DFT results

formula; space group; case; theory; computed band gap Eg [eV]; measured
CaZn2(PO4)2; P-1; -; HSE06 hybrid DFT; 5.8; -
rhombohedral ZrGeO3; R-3, No. 148; -; HSE06+D3; 2.9; -
MgCd4TeS4; I-4; -; HSE06 hybrid DFT; 2.3; -
hexagonal PdBi; P63/mmc, No. 194; -; r2SCAN meta-GGA; 0.0; PdBi (orthorhombic, Cmc21): band gap = 0 eV (a metal, no gap)
perovskite CaZrS3; Pnma, No. 62; start: r²SCAN; GW (G0W0 from r²SCAN); 2.3; -
rhombohedral CsPd2O3; R-3m, No. 166; -; HSE06 hybrid DFT; 1.9; -
InAl3As4; P-43m; -; HSEsol; 2.1; -
chalcopyrite MgSiP2; I-42d; start: r²SCAN; GW (G0W0 from r²SCAN); 2.3; band gap = 2.03 eV (chalcopyrite)